## trigonal aluminum indium tungsten oxide AlInW₂O₈ (P3̄m1)
DFT-PBEsol results
lowest zone-centre optic mode frequency (negative when imaginary): 25.88 cm⁻¹
orientationally averaged electronic relative permittivity ε_r,∞: 3.460
mean long-wavelength refractive index: 1.860
signed birefringence (n_ε − n_ω): -0.064